1. metal–ferroelectric–metal stack (P4mm KNbO3 (001) film, RuAl (001) electrodes with Ru termination, short-circuited), 16 cation planes thick, ending in NbO2 below and KO above, CsCl-type RuAl strained to fit the film, abrupt single-domain model, polarized away from the top interface, planes counted from the interface that the polarization points away from: r2SCAN+rVV10 (remark: not checked against measurements; the electrode is strained by up to 5.8%) cation–anion polar displacement along the film normal in cation plane 13 0.08 Å, cation–anion polar displacement along the film normal in cation plane 14 0.12 Å, cation–anion polar displacement along the film normal in cation plane 15 0.06 Å, cation–anion polar displacement along the film normal in cation plane 16 0.15 Å
2. H at an interstitial site in amorphous In-Ga-Zn oxide (In:Ga:Zn = 1:4:1 at. ratio), 174-atom sample no. 5: DD-PBE0 + transition-state theory with r2SCAN prefactors (remark: a learned potential made the glass; the activation energy is too high, to judge by measurements) base-10 logarithm of the defect diffusivity in cm²/s at 300 °C, Fermi energy at the conduction band edge, with trapping at charge -1 -13.7